First-principles data

* bare c(4×4)β-reconstructed GaAs(001) surface, reaction GaCl(g) → GaCl* (adsorption of a growth species), A = 1.28 nm² per surface cell: r2SCAN+rVV10 (remark: not checked against measurements; includes a rearrangement of the surface) energy of the adsorbed system relative to the separated surface and adsorbate -1.21 eV
* perovskite-phase SrHfO₃ with 1 aluminum and 1 niobium co-substituted for hafnium in every 8 formula units, most favorable arrangement found, cell and ions relaxed, space group P-1, referred to pseudo-cubic axes a ≤ b ≤ c: r2SCAN+rVV10 (remark: this method missed its lab check) soft-mode frequency along the a axis 73 cm-1, b-axis soft-mode frequency 73 cm-1, frequency of the soft mode polarized along c 73 cm-1, soft-mode fraction of the ionic dielectric constant along a 0.13, Δε_soft/ε_ion along b 0.26, fractional soft-mode contribution to ε_ion along c 0.14
* V_O + F near the interface of a-HfO₂ on a-InGaZnO₄, d_int = 0.8 Å (in a-InGaZnO₄, from interface #1): HISS (remark: one site in one model; a nearby site is lower; a lower state of another sort isn't counted; includes a wider rearrangement of the stack; a lower structure may be missing; not checked against measurements) binding energy of F relative to a free F atom (positive if bound), Fermi level at the VBM of amorphous InGaZnO₄ 0.68 eV, detachment energy of fluorine as a free atom when the Fermi level lies at midgap of amorphous InGaZnO₄ 2.46 eV, energy required to remove the F atom to a free atom, with the Fermi level at the CBM of amorphous InGaZnO₄ 4.23 eV
* amorphous oxide with a metal composition of In:Ga:Zn = 1:2:1, In atom (neighbours O at 2.09, 2.18, 2.20, 2.22 and 2.23 Å; nearest metal Ga at 3.26 Å; 2.3 Å from the defect) at an O vacancy (charge +1; the missing O was bonded to 2 In and 1 Ga; nearest metals Ga at 1.9 Å, In at 2.2 Å, In at 2.3 Å, Zn at 2.9 Å and In at 3.7 Å): HSE06 on r2SCAN geometries (remark: a learned potential made the glass; this form is never the stable one in HSE06) s-like net spin within the atom's PAW radius 0.008 electrons, atomic p spin population (PAW sphere) 0.007 electrons, spin-up minus spin-down d occupation in the atom's PAW sphere 0.004 electrons
* Si3Ge (P-4m2) with As on 4.17% of the Si sites (1.5×10²¹ cm⁻³), ordered alloy, periodic array of neutral dopants, site beside 2 Si and 2 Ge, at the undoped r2SCAN lattice, site symmetry mm2, no spin-orbit coupling: HSE06 on r2SCAN geometries (remark: this method missed its lab check; another form is close in energy, and other methods may prefer it; the sampled k-points may miss some valleys) EF − EV 1.388 eV, electron effective mass from the plasma frequency 0.454 m_0, unscreened free-carrier plasma energy 2.14 eV
* Ni(CH₃N(CH₃)CH₂CHN(CH₃)CH₃)Cl₂/Ni(111) adsorption system: r2SCAN+rVV10//rev-vdW-DF2 (remark: the same calculation in rev-vdW-DF2 missed its lab check; some starts fell apart, so it may be short-lived) ΔEf (vs. Ni(s), CH₄(g), NH₃(g), HCl(g), H₂(g)) 3.07 eV
* gas-phase reaction SiH3(OSiMe3) → SiH2 + SiMe3(OH): PBE0-D3(BJ) (remark: not checked against measurements) ΔH(298 K) of reaction 335.1 kJ/mol, ΔS_rxn at 298 K and 1 bar 152 J/(mol K)
* AlFI₃ on the Al/Rh-terminated (110) surface of RhAl: rev-vdW-DF2 (remark: an adsorbate has partly split; some starts fell apart, so it may be short-lived) q_Bader(ads) -0.27 e, change in work function due to adsorption of one adsorbate per 1.01 nm² 0.04 eV, maximum harmonic vibrational wavenumber of the adsorbate 540 cm-1